With PBE, we obtain for Pb₄SnS₄Se(100) surface [I4mm] (t_film = 4.3 Å) an E_vac − E_VBM of 4.79 eV.
Calculations on HfTiO₄(010) surface [Pc] (t_film = 10.5 Å) with PBEsol yield an E_vac − E_VBM of 7.93 eV.
Calculations on gamma-LiAlO₂(001) surface (t_film = 4.7 Å) with PW91 yield an E_vac − E_VBM of 6.13 eV.
With HSE06, we obtain for an atomically thin sheet of BiSb₃Se₂Te₄ [Cm] (1 ML) an E_vac − E_VBM of 5.26 eV.
With PBEsol+D3, we obtain for an atomically thin sheet of Sn₃ZnO₄ [I4mm] (1 ML) (remark: doubtful) an E_vac − E_VBM of 5.13 eV.
Calculations on an atomically thin sheet of Sn₂SSe with LDA yield an E_vac − E_VBM of 4.30 eV.
Calculations on ScGaN₂(112̄0) surface [P3m1] (t_film = 8.4 Å) with PBEsol yield an E_vac − E_VBM of 4.40 eV.
Calculations on LiAgCl₂(112̄0) surface [R3m] (t_film = 6.0 Å) with vdW-DF-cx yield an E_vac − E_VBM of 6.57 eV.
With r2SCAN, we obtain for Sn(0001) surface [P6₃/mmc] (22.6-Å-thick slab passivated with hydrogen) an E_vac − E_VBM of 4.53 eV.
With LDA, we obtain for a (0001) slab of CdSnO₃ (film thickness ~15 Å, plane indexed on the ordered lattice, Zn replacing the outermost Cd atoms) an E_vac − E_VBM of 7.28 eV.
Calculations on an atomically thin sheet of SnSSe [C2/m] (1 ML) with PBE+D3(BJ) yield an E_vac − E_VBM of 6.13 eV.
With HSE06@PBE, we obtain for polar orthorhombic HfO₂(100) surface [Pca2₁] (t_film = 10.4 Å) an E_vac − E_VBM of 8.41 eV.